Calculated properties

DFT (PBE) gives ordered MnSb0.75As0.25 (P-6m2) (remark: doubtful: the cell and its end members may not have kept one structure) a mixing enthalpy with respect to P63/mmc MnSb and P63/mmc MnAs of 30.10 meV/atom.